Computed values

Compound	Symmetry	Method	Remark	Calculated least direct gap [eV]
Fe3Sm4GeO12	P1	HSE	4f levels left out	1.91
SiAsH	I-4	HSE	-	2.67
calcium carbonate (CaCO3)	P2_12_12_1	GGA-PBE	-	4.95
CsAuO	I4/mmm	GGA-PBE	-	1.35